First-principles data

formula; symmetry; theory; nearest neighbours (Zr–S) [Å]; nearest neighbours (Ba–S) [Å]
Zr2Ba3S6; R-3c; r2SCAN+rVV10; 2.58; 3.12